Simulation summary

r2SCAN run on orthorhombic Nb3Hf3B4 [Amm2] finished: mean distance from Hf to its 6 nearest neighbours = 2.541 Å
r2SCAN run on In2MnHf2S6 [C2/m] finished: mean distance from Hf to its 6 nearest neighbours = 2.543 Å
HSE06 run on monoclinic Ti11HfN16 [Pm] finished: mean distance from Hf to its 6 nearest neighbours = 2.175 Å, mean distance from Ti to its 6 nearest neighbours = 2.078 Å
r2SCAN run on triclinic Zr2HfSe4 [P1] finished: mean distance from Hf to its 6 nearest neighbours = 2.719 Å
r2SCAN run on Ca3Hf2SnN6 [C2/m] finished: mean distance from Hf to its 6 nearest neighbours = 2.230 Å, mean distance from Sn to its 6 nearest neighbours = 2.279 Å
HSE06+D3 run on monoclinic PtTiHf2S8 [P2/m] finished: mean distance from Hf to its 6 nearest neighbours = 2.513 Å
r2SCAN+rVV10 run on monoclinic Ti2MoHf2S5Se5 [Cm] finished: mean distance from Hf to its 6 nearest neighbours = 2.581 Å, mean distance from Mo to its 6 nearest neighbours = 2.573 Å
r2SCAN+D3(BJ) run on monoclinic TaHf2TiSe8 [P2/m] finished: mean distance from Hf to its 6 nearest neighbours = 2.643 Å
r2SCAN run on monoclinic ZrHf2Mg3N6 [C2/m] finished: mean distance from Hf to its 6 nearest neighbours = 2.197 Å, mean distance from Zr to its 6 nearest neighbours = 2.217 Å
r2SCAN+D3(BJ) run on monoclinic PtHf2S2Se4 [Cm] finished: mean distance from Hf to its 6 nearest neighbours = 2.618 Å
r2SCAN+D3(BJ) run on Hf2TiVTe8 [C2/m] finished: mean distance from Hf to its 6 nearest neighbours = 2.857 Å
r2SCAN run on Sc2Hf3Zr3N8 [Fmmm] finished: mean distance from Hf to its 6 nearest neighbours = 2.256 Å